First-principles data

GeO2 etching by aqueous HF2⁻ plus NH4⁺ (cluster Ge(OH)3-OGe(OH)3, Ge-O bond broken), microsolvated by 3 additional H2O, c(preassociated etchant) = 1 mol/L, associative path / r²SCAN-D4/SMD//B3LYP-D4 (remark: this method missed its lab check; in ωB97M-V/SMD it lies below a neighboring minimum, so is no barrier from that side) / Gibbs free energy change from the isolated reactants to the second transition state (hydrogen transfer) at 25 °C -8.9 kJ/mol
S substituting for Co at the coincidence interface of Si-terminated CoSi2(111) with Ti(0001), 0.86 nm² of interface per solute atom, supercell with 7:12 surface cells, rotation angle 10.9°, in-plane strains in Ti of -2.2% and -2.2% / RPBE (remark: the same calculation in r2SCAN missed its lab check; an idealized interface, with no sites tried inside the Ti; the partner has distorted; the fracture surfaces are metastable; a lower, rearranged form isn't counted; the interface was relaxed in a higher electronic state; the conductor would break within itself first) / Rice-Wang change in work of separation per solute atom, solute on the Ti fracture surface (negative if embrittling) -3.60 eV
NH2N(ads) on Ni(111) / r²SCAN+rVV10//rev-vdW-DF2 (remark: the same calculation in rev-vdW-DF2 missed its lab check) / E_f (vs. NH3(g), H2(g)) 1.21 eV
YAl3N4 (Cm), Si on N's site, an ordered alloy, on the 2a site with 4 Al neighbours at a mean 2.02 Å / hybrid DFT (HSE06) (remark: this charge state isn't settled) / minimum Si–N interatomic distance in charge state +5 1.73 Å / off-center distance of the Si dopant, charge state +5 1.84 Å / minimum Si–N interatomic distance in charge state +4 1.74 Å / off-center distance of the Si dopant, charge state +4 1.91 Å / minimum Si–N interatomic distance in charge state +2 1.75 Å / off-center distance of the Si dopant, charge state +2 0.29 Å
interstitial H near the interface of amorphous HfO2 on amorphous SiO2, 4.0 Å into the amorphous SiO2 from interface 2, bonded to 1 O at charge +1, bonded to 1 Si at charge -1, Fermi level at the VBM of amorphous HfO2, against H2 molecules / hybrid DFT (HSE06) (remark: one site in one model; its depth differs with its charge; not checked against measurements) / defect formation energy in charge state +1 -2.41 eV
reaction Mo((CH3)3CN)(N(CH3)2)2* → Mo((CH3)3CN)(N(CH3)2)* + N(CH3)2* on Mo(110) / harmonic transition-state theory on rev-vdW-DF2 (remark: this method missed its lab check on barriers) / log10(k_f/s⁻¹) at 200 °C 6.9 / log10(k_f/s⁻¹) at 300 °C 8.0 / log10(k_f/s⁻¹) at 400 °C 8.7 / log10 k_b (s⁻¹ per site, unit coverages) at 300 °C 4.1
gas-phase dissociative electron attachment e⁻ + AsH2(NMe2) → AsH2 + NMe2⁻ / PBE0-D3(BJ)//ωB97X-D3(BJ) (remark: not checked against measurements) / E_th (thermochemical, 0 K) 1.78 eV
cleavage of iodine from surface-bound SiCl3I, with SiCl3 and I both staying adsorbed, on CoSi2(111) terminated by silicon / r²SCAN+rVV10//rev-vdW-DF2 (remark: not checked against measurements) / reaction energy relative to isolated adsorbed species, without coadsorbate interactions -1.58 eV
the gas-phase reaction CH2CHCHCCH2 → CH2CCHCCH + H2 / transition-state theory on CCSD(T)//PBE0-D3(BJ) with Lindemann falloff (remark: the same calculation in ωB97M-V missed its lab check on main-group rates) / log10(k/s⁻¹) at 300 °C and 100 Pa N2 -18.9
Ti on W's site beside a vacancy of Se in free-standing monolayer 2H-WSe2 / hybrid DFT (HSE06) (remark: not checked against measurements) / E_bind (neutral pair from neutral constituents, > 0 is attractive) 0.13 eV
cubic dysprosium(III) oxide (Ia-3, #206), Ca(Dy) defect, substitutional site 8a, coordination number 6 with O ligands, mean bond length at the site 2.28 Å / hybrid DFT (HSE06) (remark: a lower state may be missing; a charge may not be stable; the host's gap may be too narrow; not checked against measurements; 4f levels left out) / acceptor ionization energy (0/1-) 0.57 eV / trap depth E_c − E_t (0/1-) 4.90 eV
amorphous In-Ga-Zn oxide (In:Ga:Zn = 2:2:1), O atom (bonded to 2 In, 1 Ga and 1 Zn; 3.46 Å from the defect) at interstitial H (charge -1; as a hydroxyl; nearest metals Zn at 2.3 Å, Ga at 2.4 Å, Ga at 2.4 Å, In at 2.8 Å and In at 2.9 Å) / HSE06 on r²SCAN geometries (remark: such values missed their lab check; a learned potential made the glass; it may ionize in a larger cell; metals trap two of the electrons, and in HSE06 such forms are almost never as stable as charge +1) / ¹⁷O QCC (C_Q) -2.94 MHz
clean Si(100)-p(2×2) surface with asymmetric dimers, N atom (bonded to 2 C and Sn, and to Si of the surface) of intact adsorbed Sn(NMe2)4, areal coverage of 0.85 per square nanometer / HSE06 ΔSCF on r²SCAN+rVV10 geometries (remark: its lab check passed, but had no case like this; at best metastable, as a reacted form is lower) / N 1s core ionization energy (relative to the vacuum level of the surface with no adsorbate, calibrated using one experimental peak) 404.78 eV
β-gallia, F(O)–Mg(Ga) center, minimum-energy configuration at every charge state / HSEsol (remark: the supercell may bias an open shell's anisotropy; not checked against measurements) / strain derivative of the defect formation energy, dE_f/dε, for biaxial tension in the (001) plane, q = +1, E_F at the VBM -72 meV/% / formation energy strain slope, uniaxial tension ∥ [100], q = +1, E_F − E_VBM = 0 -8 meV/%
gaseous ClCO⁻, singlet, in loosely held pieces, anion of: chloroformyl radical / ωB97X-D3(BJ) / harmonic vibrational wavenumber (mode 1 of 3, in increasing order) 92 cm⁻¹ / harmonic vibrational wavenumber (mode 2 of 3, in increasing order) 183 cm⁻¹ / harmonic vibrational wavenumber (mode 3 of 3, in increasing order) 2189 cm⁻¹
amorphous GaZnO_x (Ga/Zn = 1/1), Zn atom (bonded to 5 O at 1.99 to 2.35 Å), defect-free quenched configuration #1 / r²SCAN with semicore states (remark: such values missed their lab check; a learned potential made the glass) / ⁶⁷Zn quadrupole coupling constant (C_Q) -14.9 MHz